Simulation summary

crystal, space group, system, functional, chemical isomer shift of tin relative to SnO₂ or CaSnO₃ [mm/s], tin quadrupole splitting Δ [mm/s], electric field gradient Vzz at Sn [×10²¹ V/m²], tin electric field gradient (EFG) asymmetry parameter
monoclinic Cs₄SnO₄, No. 14, 119Sn Mössbauer effect, r2SCAN+rVV10, 0.66, 0.18, 1.93, 0.99
monoclinic SnSb₃As, No. 9, 119Sn Mössbauer effect, r2SCAN+rVV10, 2.12, 0.29, -3.50, 0.25
CdFeSn(PO4)3, R3c, 119Sn Mössbauer spectrum, r2SCAN, -0.29, -0.05, 0.60, 0.00
orthorhombic Sn(PO₄)F, No. 62, 119Sn Mössbauer effect, r2SCAN, -0.28, -1.52, 18.2, 0.19